First-principles data

Crystal & Space group & Case & Functional & Result & observed \\
\hline
Sc2Mn3Fe & P63/mmc & - & PBEsol & lattice parameter a 4.754 Å; lattice parameter c 8.135 Å; density 6.478 g cm⁻³; average distance from each atom to its closest neighbor 2.505 Å & - \\
ZnHfO3 & R-3 & at 6 GPa & r2SCAN & lattice parameter a 5.285 Å; lattice parameter c 13.79 Å; density 8.718 g cm⁻³; average distance from each atom to its closest neighbor 2.013 Å; average Zn-site bond length (6 nearest neighbors) 2.133 Å & - \\
CuAlTe2 & I-42d & +3% biaxial strain in the (001) plane & HSE06 & lattice parameter a 6.253 Å; lattice parameter c 11.61 Å; density 5.057 g cm⁻³; average distance from each atom to its closest neighbor 2.643 Å; shortest center-to-vertex distance in the Al coordination polyhedron 2.649 Å; longest Al–neighbour distance in the first coordination sphere 2.649 Å & unstrained CuAlTe2 (chalcopyrite, I-42d): a = 5.976, c = 11.8 Å (298 K), density = 5.5 g/cm³ \\
TaFeGa5 & P4/mmm & -2.25% biaxial strain in the (001) plane & r2SCAN & lattice parameter a 3.947 Å; lattice parameter c 6.652 Å; density 9.380 g cm⁻³; average distance from each atom to its closest neighbor 2.492 Å; shortest center-to-vertex distance in the Ta coordination polyhedron 2.791 Å; longest Ta–neighbour distance in the first coordination sphere 2.817 Å & - \\
PrFeSiGe & Amm2 & - & PBEsol & lattice parameter a 4.036 Å; b 4.033 Å; lattice parameter c 16.77 Å; density 7.238 g cm⁻³; average distance from each atom to its closest neighbor 2.498 Å; shortest center-to-vertex distance in the Fe coordination polyhedron 2.254 Å & - \\
Cs2TeCl4I2 & I4/m & - & PBEsol & lattice parameter a 7.909 Å; lattice parameter c 10.29 Å; density 4.073 g cm⁻³; average distance from each atom to its closest neighbor 2.905 Å & - \\
TiCo2 & I41/amd & - & PBEsol & lattice parameter a 3.517 Å; lattice parameter c 22.22 Å; density 8.011 g cm⁻³; average distance from each atom to its closest neighbor 2.454 Å & - \\
Ta3WAs4 & Cc & - & r2SCAN & lattice parameter a 7.031 Å; b 12.40 Å; lattice parameter c 7.309 Å; density 12.20 g cm⁻³; average distance from each atom to its closest neighbor 2.559 Å; conventional unit-cell parameter β 118.7 degrees & - \\
Ba2GdSbO6 & Fm-3m & - & PBEsol & lattice parameter a 8.459 Å; density 7.128 g cm⁻³; average distance from each atom to its closest neighbor 2.219 Å & a = 8.488 Å, density = 7.054 g/cm³ \\
In3Al2P2Sb3 & R3m & - & r2SCAN & lattice parameter a 4.346 Å; lattice parameter c 53.15 Å; density 4.732 g cm⁻³; average distance from each atom to its closest neighbor 2.587 Å & - \\
CuAlSSe & I212121 & +2% biaxial strain in the (010) plane & HSE06 & lattice parameter a 5.333 Å; b 5.608 Å; lattice parameter c 10.97 Å; density 4.079 g cm⁻³; average distance from each atom to its closest neighbor 2.329 Å; shortest center-to-vertex distance in the Cu coordination polyhedron 2.351 Å & - \\
C20H18F2N2O4 & P-1 & - & rVV10 & lattice parameter a 7.605 Å; b 10.87 Å; lattice parameter c 11.07 Å; density 1.606 g cm⁻³; average distance from each atom to its closest neighbor 1.184 Å; shortest center-to-vertex distance in the O coordination polyhedron 1.029 Å & - \\
C6H22Br4N2Sn & P-1 & at 2 GPa & r2SCAN+D3(BJ) & lattice parameter a 6.473 Å; b 7.350 Å; lattice parameter c 7.947 Å; density 2.618 g cm⁻³; average distance from each atom to its closest neighbor 1.240 Å; shortest center-to-vertex distance in the N coordination polyhedron 1.033 Å & - \\
HfTa2C & Cmmm & Cmmm order with 67% unlike pairs & r2SCAN & lattice parameter a 4.790 Å; b 8.673 Å; lattice parameter c 3.086 Å; density 14.31 g cm⁻³; average distance from each atom to its closest neighbor 2.204 Å & - \\
Sc5Ag4In & P4/mmm & - & r2SCAN & lattice parameter a 3.434 Å; lattice parameter c 17.39 Å; density 6.246 g cm⁻³; average distance from each atom to its closest neighbor 2.969 Å; shortest center-to-vertex distance in the In coordination polyhedron 3.097 Å; longest In–neighbour distance in the first coordination sphere 3.597 Å & - \\
BaCaMnO4 & I4mm & +1.5% uniaxial strain along [001] & HSE06 & lattice parameter a 3.788 Å; lattice parameter c 13.02 Å; density 5.271 g cm⁻³; average distance from each atom to its closest neighbor 2.077 Å; shortest center-to-vertex distance in the Ca coordination polyhedron 2.434 Å; longest Ca–neighbour distance in the first coordination sphere 2.985 Å & - \\